| Crystal | Functional | Remark | Energy of the broken-symmetry singlet relative to the quintet [kJ/mol] | E(triplet) − E(quintet) [kJ/mol] |
|---|---|---|---|---|
| gaseous OsO | ωB97M(2)//PBE0-D3(BJ) | spin-orbit coupling is treated only roughly; a ground state's spin is unsure | -17.7 | -9.9 |